Formula	Space group	Case	Theory	Remark	Result
zinc-blende Si<sub>0.5</sub>Ge<sub>0.5</sub>	No. 216	Pd<sub>Si</sub> center, an ordered alloy, net spin 1 μB at charge +1 and 0 μB at charge 0	HISS	the same atoms are lower as another defect; the spin is unsure; a lower electronic state was found; the carrier changes its orbital on the way; such barriers missed their lab check, and real ones can be far lower	Marcus barrier for hole capture in charge state 0 0.03 eV
4H-SiC	P63mc	Zn on Si's site, 4H polytype, charge +1, spin 3/2, on the hexagonal site of Si, about C3v symmetry, nucleus: C with 4 Si at 1.88 to 1.89 Å, 2.95 Å from the atom with the most spin, mean of 3 alike	PBEsol on HSE06 geometries	-	isotropic ¹³C hyperfine coupling constant 1.96 MHz; axial component b of the carbon-13 hyperfine tensor (A∥ = a + 2b) 1.44 MHz; local spin population from Voronoi analysis 0.044 electrons
Nb adatom on the Al-terminated (110) surface of tetragonal Al<sub>3</sub>Nb (Strukturbericht D0_22)	-	ideal cut, lowest-energy termination	PBEsol	the same calculation in r2SCAN missed its lab check on pure metals' adatoms; its lowest form is Nb on Al's site plus Al adatom	migration energy along [-110] 1.14 eV; Q<sub>∥</sub> (E<sub>f</sub> + E<sub>m</sub>) for diffusion parallel to [-110], stoichiometric crystal at 300 °C 3.23 eV; migration energy in the [-110] direction referenced to the lowest metastable state on the path 0.56 eV; E<sub>m⊥</sub>, migration barrier perpendicular to the [-110] direction 1.51 eV; activation energy for diffusion perpendicular to [-110] (formation + migration), stoichiometric crystal at 300 °C 3.60 eV; saddle-point energy for migration across [-110] relative to the path's lowest metastable state 0.93 eV
yttrium-doped wurtzite Al<sub>0.67</sub>Sc<sub>0.33</sub>N (16.7% of cation sites)	-	(0001) film at 0% biaxial strain, one quasi-random Al24Sc16Y8N48 cell	r2SCAN	not checked against measurements	longitudinal acoustic velocity along c (open circuit) 7.77 km/s